Compound  Symmetry  Theory  Zn quadrupolar coupling magnitude [MHz]  Highest Zn NQR frequency [MHz]
C17H9Cl2NO3Zn  P-1  r2SCAN+rVV10  3.89  1.04